DFT results

Calculations on TlAu3Se2 (P-3m1) with r2SCAN+rVV10 yield a crystal density of 10.10 g/cm3, a formation energy ΔEcp relative to the most competing phases of 103 meV/atom and an atomisation energy per atom of 3.31 eV per atom. Calculations on tetragonal MgOs2Si2 (magnesium osmium silicide) (#139) with DFT-r2SCAN yield a crystal density of 9.65 g/cm3, an atomisation energy per atom of 5.75 eV per atom and an electronic density of states at the Fermi level N(EF) of 0.267 per eV per atom. Calculations on Li2MnN3 (Cmc21) with DFT-r2SCAN yield a crystal density of 2.79 g/cm3, a formation energy ΔEcp relative to the most competing phases of 319 meV/atom and an atomisation energy per atom of 3.67 eV per atom. Calculations on BaMgSi (Pnma) with DFT-r2SCAN yield a crystal density of 3.76 g/cm3, a formation energy ΔEcp relative to the most competing phases of 53 meV/atom and an atomisation energy per atom of 3.23 eV per atom. When BaMgSi (anti-PbFCl type, P4/nmm) is measured, the density is 3.81 g/cm³ (directly measured density). Calculations on hexagonal PbNbS2 (lead niobium sulfide) (#194) with r2SCAN+rVV10 yield a crystal density of 6.97 g/cm3, a formation energy ΔEcp relative to the most competing phases of -32 meV/atom, an atomisation energy per atom of 5.07 eV per atom and an electronic density of states at the Fermi level N(EF) of 0.27 per eV per atom. With r2SCAN+U, we obtain for tetragonal Mn2VO4 (manganese vanadium oxide) (#76) a crystal density of 4.69 g/cm3 and a formation energy ΔEcp relative to the most competing phases of 14 meV/atom. Calculations on θ-TaN (P-6m2) (no spin) with DFT-r2SCAN yield a crystal density of 15.03 g/cm3, an atomisation energy per atom of 7.71 eV per atom and an electronic density of states at the Fermi level N(EF) of 0.03 per eV per atom. In the lab, TaN (hexagonal, P-62m) shows a cohesive energy of 7.8 eV per atom (atomization enthalpy at 298 K, thermochemical cycle). In the lab, TaN (phase not stated) shows a density of 13.7 g/cm³. Calculations on calcite-type FeBO3 (R-3c) with r2SCAN+U yield a crystal density of 4.23 g/cm3 and a formation energy ΔEcp relative to the most competing phases of -20 meV/atom. When it is measured, the density is 4.28 g/cm³ (trigonal, 298 K, X-ray density). Calculations on PbBiO2Cl (Cmcm) with r2SCAN+rVV10 yield a crystal density of 8.34 g/cm3, a formation energy ΔEcp relative to the most competing phases of -73 meV/atom and an atomisation energy per atom of 4.03 eV per atom. As measured, it has a density of 8.16 g/cm³ (perite). With DFT-r2SCAN, we obtain for rhombohedral potassium trifluoroargentate(II) (#167) a crystal density of 4.27 g/cm3, a formation energy ΔEcp relative to the most competing phases of -24 meV/atom, an atomisation energy per atom of 3.31 eV per atom and an electronic density of states at the Fermi level N(EF) of 0.29 per eV per atom. Calculations on cubic Li6TiI8 (lithium titanium iodide) (#225) with DFT-r2SCAN yield a crystal density of 4.22 g/cm3, a formation energy ΔEcp relative to the most competing phases of 23 meV/atom and an atomisation energy per atom of 2.89 eV per atom. With r2SCAN+U, we obtain for monoclinic mercurous tungstate (#15) a crystal density of 9.40 g/cm3 and a formation energy ΔEcp relative to the most competing phases of -27 meV/atom. With DFT-r2SCAN, we obtain for monoclinic MnZnAs (manganese zinc arsenide) (#11) a crystal density of 6.64 g/cm3, a formation energy ΔEcp relative to the most competing phases of 60 meV/atom, an atomisation energy per atom of 2.77 eV per atom and an electronic density of states at the Fermi level N(EF) of 0.27 per eV per atom. With DFT-r2SCAN, we obtain for monoclinic As2CuO6 (#12) a crystal density of 5.75 g/cm3 and an atomisation energy per atom of 4.12 eV per atom. Calculations on hexagonal CaMnRh2O6 (calcium manganese rhodium oxide) (#193) with r2SCAN+U yield a crystal density of 5.10 g/cm3 and a formation energy ΔEcp relative to the most competing phases of 72 meV/atom. With DFT-r2SCAN, we obtain for trigonal CaGa3N3 (calcium gallium nitride) (#156) a crystal density of 5.44 g/cm3, a formation energy ΔEcp relative to the most competing phases of 31 meV/atom and an atomisation energy per atom of 4.28 eV per atom. With r2SCAN+U, we obtain for orthorhombic Cs2MnO3 (cesium manganese oxide) (#74) a crystal density of 4.86 g/cm3. Calculations on VTc2Rh (Cmcm) with DFT-r2SCAN yield a crystal density of 10.47 g/cm3, a formation energy ΔEcp relative to the most competing phases of 157 meV/atom, an atomisation energy per atom of 5.84 eV per atom and an electronic density of states at the Fermi level N(EF) of 1.00 per eV per atom. Calculations on Co8O9 (P-31m) with r2SCAN+U yield a crystal density of 6.07 g/cm3. With DFT-r2SCAN, we obtain for monoclinic Cs2TlF5 (cesium thallium fluoride) (#12) a crystal density of 5.46 g/cm3, a formation energy ΔEcp relative to the most competing phases of 24 meV/atom and an atomisation energy per atom of 3.54 eV per atom. Calculations on trigonal MnCoSb2 (manganese cobalt antimonide) (#164) with DFT-r2SCAN yield a crystal density of 7.81 g/cm3, a formation energy ΔEcp relative to the most competing phases of 8 meV/atom, an atomisation energy per atom of 3.44 eV per atom and an electronic density of states at the Fermi level N(EF) of 0.32 per eV per atom. With r2SCAN+rVV10, we obtain for orthorhombic Cs3ZrAs2 (cesium zirconium arsenide) (#72) a crystal density of 4.46 g/cm3, a formation energy ΔEcp relative to the most competing phases of 58 meV/atom, an atomisation energy per atom of 3.13 eV per atom and an electronic density of states at the Fermi level N(EF) of 0.13 per eV per atom. With DFT-r2SCAN, we obtain for LiAg3O2 (Ibam) a crystal density of 7.18 g/cm3, a formation energy ΔEcp relative to the most competing phases of -26 meV/atom and an atomisation energy per atom of 3.31 eV per atom. Experiment gives it a density of 7.04 g/cm³. With DFT-r2SCAN, we obtain for W5Si3 (I4/mcm) a crystal density of 14.58 g/cm3, a formation energy ΔEcp relative to the most competing phases of 20 meV/atom, an atomisation energy per atom of 6.89 eV per atom and an electronic density of states at the Fermi level N(EF) of 0.46 per eV per atom. Experiment gives W5Si3 (I4/mcm) a density of 14.86 g/cm³ (tetragonal).